With HSE06, we obtain for tetragonal ordered InAs0.2Sb0.8 [No. 119] a calculated electronic gap between occupied and empty levels of 0.094 eV.
With PET-OMAD-S (machine-learned potential), we obtain for a Zr atom occupying a Hf lattice site (14-fold site) in hexagonal Hf5Sb4 [No. 193] (site fraction 1/20) a substitution energy of -0.40 eV.
With PBE+D3(BJ), we obtain for a (11-20)-oriented surface of rhombohedral Si2CGe [No. 160] (slab thickness = 5.1 Å) a N(E) within ~0.2 eV of EF of 0.299 states/eV per atom.
With optB86b-vdW, we obtain for a two-dimensional (2D) nanosheet of monoclinic ZrSnS2Se2 [No. 6] (1 monolayer) (remark: doubtful: it includes the strain energy of another functional's geometry) an enthalpy of formation of -0.85 eV/atom.
Calculations on a (100)-oriented surface of tetragonal Hf3Ge2 [No. 127] (slab thickness = 3.6 Å) with PBEsol yield a workfunction of 3.98 eV.
With PBE+D3(BJ), we obtain for a neutral Sb-site vacancy (next to 4 Se and 2 Te) in triclinic BiSbSeTe2 [No. 1] (relative to the pure elements, supercell of 30 atoms) a formation energy of 1.79 eV.
With PBE, we obtain for orthorhombic Hf2ZrNbO8 [No. 21] a N(E) within ~0.4 eV of EF of 0.322 states/eV per atom.
With PW91, we obtain for a (010)-oriented surface of monoclinic IrPtSi2 [No. 11] (slab thickness = 5.4 Å) a workfunction of 4.86 eV.